At the scalar-relativistic LDA level, the N + Pd system (two neutral atoms in free space) (lowest electronic state found, spin-unrestricted) (remark: unlike r2SCAN's) shows a number of spin-up minus spin-down electrons with the atoms 1.1 Å apart of 1 and a number of spin-up minus spin-down electrons with the atoms 1.2 Å apart of 1. At the scalar-relativistic r2SCAN level, an isolated pair of neutral C and Sc atoms (lowest electronic state found, spin-unrestricted) shows a number of spin-up minus spin-down electrons with the atoms 0.9 Å apart of 1, a number of spin-up minus spin-down electrons with the atoms 1 Å apart of 1, a number of spin-up minus spin-down electrons with the atoms 1.1 Å apart of 1, a number of spin-up minus spin-down electrons with the atoms 1.2 Å apart of 1, a number of spin-up minus spin-down electrons with the atoms 1.3 Å apart of 1 and a number of spin-up minus spin-down electrons with the atoms 1.4 Å apart of 1. At the scalar-relativistic LDA level, an isolated pair of neutral Cd and Ta atoms (lowest electronic state found, spin-unrestricted) (remark: unlike r2SCAN's) shows a number of spin-up minus spin-down electrons with the atoms 0.4 Å apart of 3, a number of spin-up minus spin-down electrons with the atoms 2.4 Å apart of 3, a number of spin-up minus spin-down electrons with the atoms 2.6 Å apart of 3 and a number of spin-up minus spin-down electrons with the atoms 2.8 Å apart of 3. At the scalar-relativistic r2SCAN level, the Br + Ba system (two neutral atoms in free space) (lowest electronic state found, spin-unrestricted) (remark: spin-contaminated, so the true ground state's may differ) shows a number of spin-up minus spin-down electrons with the atoms 0.7 Å apart of 1, a number of spin-up minus spin-down electrons with the atoms 1.1 Å apart of 1 and a number of spin-up minus spin-down electrons with the atoms 1.5 Å apart of 1. At the scalar-relativistic r2SCAN level, the Sb + La system (two neutral atoms in free space) (lowest electronic state found, spin-unrestricted) shows a number of spin-up minus spin-down electrons with the atoms 2.4 Å apart of 0.00 and a number of spin-up minus spin-down electrons with the atoms 2.6 Å apart of 0.00. At the scalar-relativistic r2SCAN level, the C + Lu system (two neutral atoms in free space) (lowest electronic state found, spin-unrestricted) shows a number of spin-up minus spin-down electrons with the atoms 0.2 Å apart of 3, a number of spin-up minus spin-down electrons with the atoms 0.3 Å apart of 1, a number of spin-up minus spin-down electrons with the atoms 0.35 Å apart of 1, a number of spin-up minus spin-down electrons with the atoms 0.4 Å apart of 1, a number of spin-up minus spin-down electrons with the atoms 0.45 Å apart of 1 and a number of spin-up minus spin-down electrons with the atoms 0.5 Å apart of 1. According to scalar-relativistic MP2, the Zn + W system (two neutral atoms in free space) (lowest electronic state found, spin-unrestricted) (remark: less sure, as one determinant describes the pair poorly; unlike r2SCAN's) has a number of spin-up minus spin-down electrons with the atoms 1.6 Å apart of 6. At the scalar-relativistic r2SCAN level, an isolated pair of neutral Ar and Cr atoms (lowest electronic state found, spin-unrestricted) shows a number of spin-up minus spin-down electrons with the atoms 1.8 Å apart of 6, a number of spin-up minus spin-down electrons with the atoms 2 Å apart of 6, a number of spin-up minus spin-down electrons with the atoms 2.2 Å apart of 6, a number of spin-up minus spin-down electrons with the atoms 2.4 Å apart of 6, a number of spin-up minus spin-down electrons with the atoms 2.6 Å apart of 6 and a number of spin-up minus spin-down electrons with the atoms 2.8 Å apart of 6. At the scalar-relativistic LDA level, an isolated pair of neutral Ta and Tl atoms (lowest electronic state found, spin-unrestricted) (remark: unlike r2SCAN's) shows a number of spin-up minus spin-down electrons with the atoms 1.8 Å apart of 0.00, a number of spin-up minus spin-down electrons with the atoms 2 Å apart of 0.00, a number of spin-up minus spin-down electrons with the atoms 2.2 Å apart of 0.00 and a number of spin-up minus spin-down electrons with the atoms 2.4 Å apart of 4. According to scalar-relativistic r2SCAN, the Pd + Xe system (two neutral atoms in free space) (lowest electronic state found, spin-unrestricted) (remark: spin-contaminated, so the true ground state's may differ) has a number of spin-up minus spin-down electrons with the atoms 0.7 Å apart of 0.00 and a number of spin-up minus spin-down electrons with the atoms 0.9 Å apart of 0.00. At the scalar-relativistic MP2 level, the Li + Nb system (two neutral atoms in free space) (lowest electronic state found, spin-unrestricted) (remark: unlike r2SCAN's) shows a number of spin-up minus spin-down electrons with the atoms 0.2 Å apart of 2, a number of spin-up minus spin-down electrons with the atoms 0.25 Å apart of 2, a number of spin-up minus spin-down electrons with the atoms 0.45 Å apart of 0.00, a number of spin-up minus spin-down electrons with the atoms 0.5 Å apart of 0.00, a number of spin-up minus spin-down electrons with the atoms 1.3 Å apart of 0.00 and a number of spin-up minus spin-down electrons with the atoms 1.4 Å apart of 0.00. At the scalar-relativistic r2SCAN level, the C + Pt system (two neutral atoms in free space) (lowest electronic state found, spin-unrestricted) shows a number of spin-up minus spin-down electrons with the atoms 1.1 Å apart of 0.00, a number of spin-up minus spin-down electrons with the atoms 1.2 Å apart of 0.00, a number of spin-up minus spin-down electrons with the atoms 1.3 Å apart of 0.00, a number of spin-up minus spin-down electrons with the atoms 1.4 Å apart of 0.00 and a number of spin-up minus spin-down electrons with the atoms 1.5 Å apart of 0.00.